Simulation summary

crystal, space group, system, experiment, theory, remark, surface energy per unit area [J/m²]
EuGe2-type CaSi2, P-3m1, "(11-20) surface, 7.8 Å film", -, PBEsol, doubtful: it includes the strain energy of another functional's geometry, 0.96
WC-type MoP, -, "(11-20) face, 4.9 Å slab", -, PBE, -, 2.19
orthorhombic Pb3SSe2, No. 71, "(001) face, 13.0 Å slab", -, r2SCAN, doubtful: it includes the strain energy of another functional's geometry, 0.33
orthorhombic ScCoSi, No. 62, "(010) face, 7.9 Å slab", -, PBEsol, -, 2.31
orthorhombic Ca2AgZn, No. 38, "(010) face, 4.0 Å slab", -, PBEsol, -, 0.72
orthorhombic VWMoSi6, No. 42, "(100) face, 6.7 Å slab", -, PET-MAD-S 1.6 (machine-learned potential), -, 2.31
YScN2, C2/m, "(010) surface, 8.3 Å film", -, SevenNet-0 (machine-learned potential), -, 2.10
rock-salt PbSe, Fm-3m, "(001) surface, 6.2 Å film", -, optB88-vdW, -, 0.29
rock salt HfC, -, "(001) face, 9.2 Å slab", "HfC (phase not stated): mean surface energy = 2.13 J/m² (1723 K, multiphase equilibrium)", PET-MAD-S 1.6 (machine-learned potential), -, 1.83
monoclinic Ru3Co, No. 12, "(001) face, 4.6 Å slab", -, MACE-MPA-0 (machine-learned potential), -, 2.43
hcp Al, No. 194, "(11-20) face, 15.8 Å slab", Al (Fm-3m): mean surface energy = 0.98 J/m², EAM (force field), -, 0.98
rhombohedral TiBi2AlO6, No. 148, "(11-20) face, 11.1 Å slab", -, MACE-MPA-0 (machine-learned potential), -, 0.37
trigonal AuCuSn2, No. 164, "(11-20) face, 4.2 Å slab", -, SevenNet-0 (machine-learned potential), -, 0.51
tetragonal NaS2, No. 122, "(110) face, 6.9 Å slab", -, PBE+D3, doubtful: it includes the strain energy of another functional's geometry, 0.43
body-centered tetragonal In, -, "(001) face, 15.7 Å slab", "In (I4/mmm): mean surface energy = 0.674 J/m² (high temperature, near melting point)", r2SCAN, -, 0.42
tetragonal SnSi2, No. 141, "(110) face, 7.0 Å slab", -, LDA, -, 1.11
α-CuInSe2, -, "(110) face, 4.2 Å slab", -, SevenNet-l3i5 (machine-learned potential), -, 0.25
zinc-blende ZnSe, F-43m, "(110) surface, 4.0 Å film", "surface energy = 0.6 J/m² ((110) face, fracture energy, fracture experiments)", PBE+D4, doubtful: it includes the strain energy of another functional's geometry, 0.45
hexagonal WO3, No. 191, "(11-20) face, 8.6 Å slab", -, PET-OMat-S (machine-learned potential), -, 1.32
delta-WN, No. 187, "(11-20) face, 8.6 Å slab", -, PBE, -, 1.67
orthorhombic W2MoSi6, No. 21, "(001) face, 13.3 Å slab", -, PBEsol, doubtful: it includes the strain energy of another functional's geometry, 2.25
rhombohedral ordered In0.5Ga0.5Te, No. 166, "(11-20) face, 8.6 Å slab", -, PBEsol, doubtful: it includes the strain energy of another functional's geometry, 0.47
LuAuGe, P63mc, "(11-20) surface, 4.3 Å film", -, PET-OMat-S (machine-learned potential), -, 1.09
beta-InGaO3, -, "(100) face, 19.1 Å slab", -, PBEsol, -, 0.51